Crystal	System	Method	Remark	Net spin on the atom (in its Voronoi cell) [electrons]	Net s spin on the atom (in its PAW sphere) [electrons]	Net p spin on the atom (in its PAW sphere) [electrons]	Net d spin on the atom (in its PAW sphere) [electrons]
diamond cubic Si	Mn_Si defect, charge 0, spin 3/2, about C3v symmetry, nucleus: Si with 4 Si at 2.35 to 2.37 Å, 3.84 Å from the atom with the most spin, mean of 6 alike	DFT-HSE06	may be spin-contaminated	-0.019	0.001	-0.006	-0.002